According to r²SCAN, RbAsS2 (R-3m) has a density ρ of 3.82 g/cm^3, a decomposition energy (negative if stable) of 214 meV atom⁻¹ and an E_coh per atom of 2.95 eV atom⁻¹.

At the HSE level, Sr2Fe(CN)2 (I4/mmm) shows a Heyd–Scuseria–Ernzerhof (HSE06) energy gap E_g of 0.00 eV.

At the r2SCAN+U level, Ac4NiMn3O12 (R-3c) shows a total magnetic moment per atom of 0.65 Bohr magnetons per atom.

At the HSE level, Ag2S (P42_12) shows a calculated bandgap energy of 0.50 eV. When Ag2S (α) is measured, the band gap is 0.9 eV (bulk, approximate).

At the r²SCAN level, FeBr2F (P42/mmc) shows a μ_0M (r2SCAN) of 0.00 T.

According to HSE, glaserite-type K3Na(SeO4)2 (P-3m1) has a total magnetic moment per atom of 0.00 Bohr magnetons per atom.

According to r²SCAN, LaCoNi4 (P6/mmm) has an average volume per atom of 14.1 Å³/atom.

According to DD-r2SCANH with spin-orbit coupling, Sr(OH)2·H2O (Pmc2_1) has a calculated bandgap energy of 8.42 eV.

According to r2SCANh, BC4N (P3m1) has a total magnetic moment per atom of 0.00 Bohr magnetons per atom.

According to r2SCAN+U, Ba2Ce2O5 (Pbam) has an average volume per atom of 19.8 Å³/atom.

At the r2SCAN+rVV10 level, YMoBO6 (P2_1) shows a total magnetic moment per atom of 0.00 Bohr magnetons per atom.

According to HSE, OsGeP4 (C2/c) has a calculated direct band gap of 2.01 eV.

According to r2SCAN+U, Rb2MnF5 (Cmc2_1) (remark: the magnetic order is undecided) has a total magnetic moment per atom of 0.50 Bohr magnetons per atom.

According to r²SCAN, BaHgO2 (P63/mmc) has an electronic dielectric permittivity ε_el (r2SCAN meta-GGA) of 3.60.

At the GGA-PBEsol level, Eu2CH2 (P-3m1) shows a f-electron excitation energy to the unoccupied bands in the Hubbard-I approximation of 6.0 eV.

According to r²SCAN, Li2NiF4 (P1) has a total magnetic moment per atom of 0.17 Bohr magnetons per atom.